r²SCAN+rVV10 with HSE06 band edges run on rhombohedral indium(II) selenide, interstitial nickel atom (Ni(i)), at the chemical-potential limit giving the lowest formation energy, Δμ(Ni) = 0 eV (elemental reference) (remark: a lower state may be missing; not checked against measurements) finished: defect formation energy at the valence band maximum (q = +2) = 1.23 eV, defect formation energy at the valence band maximum (q = +1) = 0.81 eV, defect formation energy at the valence band maximum (q = 0) = 1.15 eV, defect formation energy at the valence band maximum (q = -1) = 3.07 eV, ΔHf (EF = E_VBM + Eg/2) = 1.15 eV
r²SCAN with HSE06 band edges + a polaron self-interaction correction run on yttrium aluminum garnet (Y3Al5O12), barium atom occupying an aluminum lattice site (Ba(Al)), Wyckoff 24d, CN = 4 (O), d_avg = 1.77 Å, optimal growth conditions for incorporation, μ_Ba = μ_Ba(element) + (-5.18 eV), μ_Al = μ_Al(element) + (-6.85 eV) (remark: a lower state may be missing; not converged with the cell's size; not checked against measurements) finished: defect formation energy at the valence band maximum (q = 0) = 5.77 eV
r²SCAN with HSE06 band edges + a polaron self-interaction correction run on Aurivillius-phase strontium bismuth tantalum oxide [No. 36], sodium atom occupying a strontium lattice site (Na(Sr)), under the most favourable growth conditions for the dopant, Δμ_Na = -2.58 eV and Δμ_Sr = -6.09 eV relative to the elemental phases (remark: not checked against measurements) finished: defect formation energy at the valence band maximum (q = 0) = 1.36 eV
HSE06 hybrid DFT run on ferroelectric lithium metatantalate [No. 161], bromine atom occupying an oxygen lattice site (Br(O)), atoms exchanged with reservoirs of the pure elements (remark: an unsure finite-size correction; not checked against measurements) finished: defect formation energy at the valence band maximum (q = +5) = -4.41 eV
r²SCAN+rVV10 with HSE06 band edges run on Al4Sb3As [P-43m], La on Al's site, an ordered alloy, in the growth that favours it most, with chemical potentials relative to the elements of -2.54 eV for La and 0 eV for Al (remark: not converged with the cell's size; the defect may not keep this charge in a larger cell; not checked against measurements) finished: defect formation energy at the valence band maximum (q = -1) = 4.25 eV
HSE06 hybrid DFT run on tetragonal perovskite barium metatitanate, germanium atom occupying a titanium lattice site (Ge(Ti)), atoms exchanged with reservoirs of the pure elements (remark: the perfect host is probably unstable at 0 K; a hybrid suits this metal reservoir poorly; not checked against measurements) finished: defect formation energy at the valence band maximum (q = +1) = 4.81 eV
r²SCAN with HSE06 band edges run on Ga3AlP4 [No. 215], yttrium atom occupying an aluminum lattice site (Y(Al)), ordered alloy, under the most favorable growth conditions for the defect, Δμ_Y = -2.7 eV and Δμ_Al = -0.44 eV relative to the elemental phases (remark: the defect may not keep this charge in a larger cell; not checked against measurements) finished: defect formation energy at the valence band maximum (q = -1) = 5.13 eV
r²SCAN with HSE06 band edges run on Si2CN4 [Aea2], Co on C's site, with chemical potentials relative to the elements of 0 eV for Co and 0 eV for C (remark: not converged with the cell's size; the host itself is unstable; the chemical potentials are unsure; not checked against measurements) finished: defect formation energy at the valence band maximum (q = +2) = 3.33 eV
r²SCAN+rVV10 with HSE06 band edges run on monoclinic diarsenic triselenide, interstitial chromium atom (Cr(i)), at the chemical-potential limit giving the lowest formation energy, Δμ(Cr) = -1.8 eV (elemental reference) (remark: a lower state may be missing; not checked against measurements) finished: defect formation energy at the valence band maximum (q = +3) = -0.16 eV, defect formation energy at the valence band maximum (q = +2) = -0.12 eV, defect formation energy at the valence band maximum (q = +1) = 1.00 eV, defect formation energy at the valence band maximum (q = -1) = 3.76 eV, defect formation energy at the valence band maximum (q = -2) = 5.36 eV, defect formation energy at the valence band maximum (q = -3) = 7.14 eV
r²SCAN with HSE06 band edges run on GaAl7N8 [No. 8], interstitial manganese atom (Mn(i)), ordered alloy, at the chemical-potential limit that minimizes the defect formation energy, μ_Mn = -0.39 eV referenced to the element (remark: a lower state may be missing; not checked against measurements) finished: defect formation energy at the valence band maximum (q = +2) = 1.09 eV, defect formation energy at the valence band maximum (q = +1) = 3.62 eV, defect formation energy at the valence band maximum (q = 0) = 7.64 eV, defect formation energy at the valence band maximum (q = -1) = 12.60 eV, defect formation energy at the valence band maximum (q = -2) = 17.73 eV, ΔHf (EF = E_VBM + Eg/2) = 6.23 eV
r²SCAN with HSE06 band edges run on zinc-blende ZnS [F-43m], P on Zn's site, in the growth that favours it most, with chemical potentials relative to the elements of 0 eV for P and -1.58 eV for Zn (remark: an unsure finite-size correction; not checked against measurements) finished: defect formation energy at the valence band maximum (q = +3) = -0.67 eV, defect formation energy at the valence band maximum (q = -3) = 11.94 eV
HSE06 hybrid DFT run on ScAl7N8 [No. 8], palladium atom occupying a scandium lattice site (Pd(Sc)), ordered structure, atoms exchanged with the bulk elements (remark: a hybrid suits this metal reservoir poorly; not checked against measurements) finished: defect formation energy at the valence band maximum (q = -2) = 13.54 eV, defect formation energy at the valence band maximum (q = -3) = 17.97 eV
r²SCAN+rVV10 with HSE06 band edges run on AlSb [F-43m], interstitial Ar, in the growth that favours it most, with chemical potentials relative to the elements of 0 eV for Ar (remark: a lower state may be missing; not checked against measurements) finished: defect formation energy at the valence band maximum (q = 0) = 3.04 eV, ΔHf (EF = E_VBM + Eg/2) = 3.04 eV
r²SCAN+rVV10 with HSE06 band edges run on MgZnSe2 [No. 115], iridium atom occupying a zinc lattice site (Ir(Zn)), ordered alloy, under the most favorable growth conditions for the defect, Δμ_Ir = 0 eV and Δμ_Zn = -1.04 eV relative to the elemental phases (remark: an unsure finite-size correction; not checked against measurements) finished: defect formation energy at the valence band maximum (q = +3) = 1.50 eV, defect formation energy at the valence band maximum (q = -3) = 11.56 eV
HSE06 hybrid DFT run on hafnium(IV) oxide [No. 29], interstitial phosphorus atom (P(i)), atoms exchanged with reservoirs of the pure elements (remark: a lower state may be missing; the guest may have taken a host atom's site; not checked against measurements) finished: defect formation energy at the valence band maximum (q = -3) = 18.66 eV
r²SCAN+rVV10 with HSE06 band edges run on Ge4Se3S [No. 2], tin atom occupying a selenium lattice site (Sn(Se)), ordered alloy, Wyckoff position 2i, coordinated by 3 Ge at a mean distance of 2.57 Å, growth conditions minimizing its formation energy, μ_Sn = -0.47 eV and μ_Se = -0.48 eV referenced to the elemental phases (remark: not checked against measurements) finished: defect formation energy at the valence band maximum (q = +4) = 1.19 eV, defect formation energy at the valence band maximum (q = +3) = 1.47 eV, defect formation energy at the valence band maximum (q = +2) = 1.61 eV, defect formation energy at the valence band maximum (q = +1) = 2.05 eV, defect formation energy at the valence band maximum (q = 0) = 2.16 eV, ΔHf (EF = E_VBM + Eg/2) = 2.16 eV
r²SCAN+rVV10 with HSE06 band edges run on GeAsSe [Pnna], Te on Se's site, in the growth that favours it most, with chemical potentials relative to the elements of 0 eV for Te and -0.45 eV for Se (remark: not checked against measurements) finished: defect formation energy at the valence band maximum (q = +2) = 0.56 eV, defect formation energy at the valence band maximum (q = 0) = 0.09 eV, ΔHf (EF = E_VBM + Eg/2) = 0.09 eV
r²SCAN with HSE06 band edges + a polaron self-interaction correction run on zircon-type ZrSiO4, boron atom occupying a silicon lattice site (B(Si)), at chemical potentials of 0 eV (B) and 0 eV (Si) with respect to the elemental reference phases (remark: not checked against measurements) finished: defect formation energy at the valence band maximum (q = 0) = 4.16 eV
r²SCAN with HSE06 band edges run on GaAl3P4 [P-43m], Ba on Ga's site, an ordered alloy, in the growth that favours it most, with chemical potentials relative to the elements of -2.41 eV for Ba and -0.74 eV for Ga (remark: not converged with the cell's size; not checked against measurements) finished: defect formation energy at the valence band maximum (q = +1) = 3.38 eV, defect formation energy at the valence band maximum (q = 0) = 3.84 eV, defect formation energy at the valence band maximum (q = -1) = 4.92 eV, ΔHf (EF = E_VBM + Eg/2) = 3.76 eV
r²SCAN with HSE06 band edges run on tetragonal lead(II) titanate [No. 99], selenium atom occupying an oxygen lattice site (Se(O)), site 1b, first shell 1 × Ti at 1.76 Å on average, in the dopant's best-case growth limit, with Se at -0.06 eV and O at -1.41 eV versus their elemental reference phases (remark: an unsure finite-size correction; not checked against measurements) finished: defect formation energy at the valence band maximum (q = +6) = -0.62 eV, defect formation energy at the valence band maximum (q = +5) = 0.21 eV
r²SCAN with HSE06 band edges run on orthorhombic perovskite lead(II) zirconate [No. 55], cobalt atom occupying a zirconium lattice site (Co(Zr)), under the most favourable growth conditions for the dopant, Δμ_Co = -1.77 eV and Δμ_Zr = -9.04 eV relative to the elemental phases (remark: not converged with the cell's size; not checked against measurements) finished: defect formation energy at the valence band maximum (q = +2) = 1.10 eV
r²SCAN with HSE06 band edges run on wurtzite InN [P63mc], interstitial Mn, with chemical potentials relative to the elements of -1.12 eV for Mn (remark: an unsure finite-size correction; a lower state may be missing; the defect may not keep this charge in a larger cell; not checked against measurements) finished: defect formation energy at the valence band maximum (q = +4) = 0.63 eV
HSE06 hybrid DFT run on alpha-Al2O3 [R-3c], K on Al's site, with the pure elements as reservoirs (remark: not checked against measurements) finished: defect formation energy at the valence band maximum (q = +2) = 10.39 eV, defect formation energy at the valence band maximum (q = +1) = 10.71 eV, defect formation energy at the valence band maximum (q = 0) = 12.20 eV
r²SCAN+rVV10 with HSE06 band edges run on stibnite diantimony trisulfide [No. 62], interstitial molybdenum atom (Mo(i)), at the chemical-potential limit giving the lowest formation energy, Δμ(Mo) = -1.92 eV (elemental reference) (remark: a lower state may be missing; not checked against measurements) finished: defect formation energy at the valence band maximum (q = +5) = -1.32 eV, defect formation energy at the valence band maximum (q = +4) = -0.79 eV, defect formation energy at the valence band maximum (q = +3) = -0.24 eV, defect formation energy at the valence band maximum (q = +2) = 1.16 eV, defect formation energy at the valence band maximum (q = +1) = 2.69 eV, defect formation energy at the valence band maximum (q = -1) = 4.77 eV